r2SCAN, on the structure from r2SCAN gives chalcopyrite CuBSe2 (space group I-42d) an electronic permittivity in r2SCAN of 8.85.